Simulation summary

When CrAu6Ga [Fmmm, #69] is calculated with r2SCAN, the mean Bader charge (Cr) is 1.02 e, the mean Bader charge (Au) is -0.29 e and the mean Bader charge (Ga) is 0.70 e.
We ran r2SCAN on K3In3RuO8 [R-3m, #166] and found that its nearest neighbours (Ru–O) is 2.04 Å, its nearest neighbours (In–O) is 2.19 Å and its nearest neighbours (K–O) is 2.71 Å.
We ran r2SCAN+U on SrCrO3 [P4/mbm, #127] and found that its nearest neighbours (Cr–O) is 1.87 Å and its nearest neighbours (Sr–O) is 2.69 Å.
When Ca2Cu4AgGe3 [P-4m2, #115] is calculated with r2SCAN, the resistivity times mean free path along worst axis is 23.0 ×10⁻¹⁶ Ω m².
When Yb2RuH6 [Fm-3m] is calculated with r2SCAN, the bulk modulus is 70 GPa.
When K3NaU3S8 [R-3m] is calculated with r2SCAN+rVV10, the net magnetic moment is 0.40 μB/atom.
We ran r2SCAN on sulvanite Cu3VS4 and found that its mean Bader basin volume (Cu) is 13.5 Å³, its mean Bader basin volume (V) is 9.0 Å³ and its mean Bader basin volume (S) is 26.5 Å³.
When BaNi2Ga2 [Fddd] is calculated with r2SCAN, the states at the Fermi level per eV per atom of its element (Ba 5d) is 0.53, the states at the Fermi level per eV per atom of its element (Ni 3d) is 0.54, the states at the Fermi level per eV per atom of its element (Ga 4s) is 0.064 and the states at the Fermi level per eV per atom of its element (Ga 4p) is 0.52.
We ran r2SCAN on Ti3Ta2Nb7 [Immm] and found that its formation energy is 0.04 eV/atom.
We ran r2SCAN on Y3AsSe2 [Immm, #71] and found that its unscreened plasma energy of free electrons is 5.10 eV, its least unscreened plasma energy over polarisations is 4.54 eV, its lowest plasmon is 2.00 eV, its width of clear window above plasmon is 0.21 eV, its plasmonic quality −ε1/ε2 at 633 nm is 0.24 and its sunlight absorbed by an opaque piece is 46 %.
When Ag4InF7 [P-1, #2] is calculated with r2SCAN, the electron density of states mass is 0.60 m_e, the effective density of conduction states at 300 K is 1.2e+19 per cm³, the distance to the next conduction band is 2.42 eV, the hole mass is 6.7 m_e, the hole density of states mass is 9.8 m_e and the effective density of valence states at 300 K is 7.7e+20 per cm³.
We ran r2SCAN+rVV10 on CsZnUSe3 [Cmcm] and found that its field gradient Vzz (Cs) is 3.92 ×10²¹ V/m², its field gradient's asymmetry (Cs) is 0.75, its quadrupole coupling size (Cs) is 0.325 MHz, its highest NQR line (Cs) is 0.066 MHz, its field gradient Vzz (Zn) is -4.07 ×10²¹ V/m² and its field gradient's asymmetry (Zn) is 0.21.
When CaMg4Ag2 [P4_2/mnm, #136] is calculated with r2SCAN, the width of hyperbolic range is 0.00 eV and the mean interband ε2 from 800 to 2500 nm is 40.
When Pd2AuGa2 [P4/mbm] is calculated with r2SCAN, the interband ε2 (3 eV) is 10 and the interband ε2 (5 eV) is 6.3.
When CoMnN2 [R3m, #160] is calculated with r2SCAN, the site moments (Co) is 1.97 μB and the site moments (Mn) is -2.06 μB.
We ran r2SCAN on Y2NpO6 [Immm] and found that its site moments (Np) is 1.07 μB.